Formula  Space group  Method  Result
Zr3VFe4  P4/mmm  DFT-r2SCAN  saturation magnetisation μ_0M_s 0.28 T; Fermi-level spin polarization -7 %
MoN8Na4Pu3  Cm  DFT-r2SCAN  saturation magnetisation μ_0M_s 0.52 T